Simulation summary

formula; symmetry; case; functional; remark; ionization potential (IP) [eV]; measured
HfSeS; Cm; two-dimensional crystal, 2-layer; LDA; -; 6.08; -
(101̄0)-oriented hexagonal barium dichloride surface; -; d_slab = 20.8 Å; TPSS; -; 6.90; -
low cristobalite (silicon dioxide); -; (100) face, d_slab = 5.0 Å; PBEsol; -; 8.57; SiO2 (amorphous): ionisation energy = 9.4 eV
(010)-oriented In₃PAsSb surface; Cm; d_slab = 4.4 Å; HSE06; -; 5.48; -
Pb₃SnO₄; Pm; two-dimensional crystal, 2-layer; LDA; doubtful; 5.24; -
TaP (tantalum monophosphide); I4₁md; (110) face, d_slab = 5.9 Å; LAK; -; 3.87; -
Pt4Tl2Bi3I3; Cm; sheet, 1 layer; r²SCAN+D3(BJ); doubtful; 4.99; -
In4GaP5; R3m; (11-20) surface, 8.3 Å film; r2SCAN; -; 5.51; -
(112̄0)-oriented MgScGaO₄ surface; R3m; d_slab = 6.7 Å; PBE; -; 5.86; -
(112̄0)-oriented HgZnSSe surface; P3m1; d_slab = 6.0 Å; HSEsol; -; 6.38; -
(001)-oriented monoclinic silver(I) carbonate surface; -; d_slab = 9.8 Å; r2SCAN; -; 6.40; -
wurtzite BP; P63mc; (10-10) surface, 11.0 Å film; TPSS; -; 4.97; -
(112̄0)-oriented InGaAlAs₃ surface; P3m1; d_slab = 10.3 Å; LDA; -; 5.23; -
(112̄0)-oriented BeZnO₂ surface; P3m1; d_slab = 4.5 Å; optB86b-vdW; -; 6.39; -
(112̄0)-oriented ordered GaAs₀.₅Sb₀.₅ surface; P3m1; d_slab = 4.2 Å; HSE06+D4; -; 5.70; -
(101̄0)-oriented wurtzite zinc(II) sulfide surface; P6₃mc; d_slab = 6.6 Å; HSE06@PBE; -; 6.78; ZnS (phase not stated): ionisation energy = 7.5 eV